Q: What does r²SCAN give for GeHf$_5$N$_8$ (R$\bar{3}$m)?
A: The volume is 12.7 Å³ per atom.